{"formula": "SnSi3", "sg": "Cm", "xc": "DFT (LDA)", "remark": "doubtful: it includes the strain energy of another functional's geometry", "E_form [eV per atom]": 0.15}
{"formula": "WMo₇Ir₅Pt₃", "sg": "Pm", "xc": "DFT-PBEsol", "V/N [Å³ per atom]": 14.7}
{"formula": "Pt₂SSe₂Te", "sg": "Pm", "xc": "PBE+D3(BJ)", "E_form [eV per atom]": -0.38}
{"formula": "La3Sn4", "sg": "Cmcm", "case": "-0.75% uniaxial strain along [010]", "xc": "MACE-MPA-0 (machine-learned potential)", "strain energy [meV/atom]": 0.394, "axial stress under uniaxial loading (tensile positive) [GPa]": -0.549}